rMS-RPBEl run on AlNi2V (No. 225) finished: density of states within about 0.2 eV of the Fermi energy = 0.817 states/eV per atom, avg. Fermi velocity v_F = 2.607 10⁵ m/s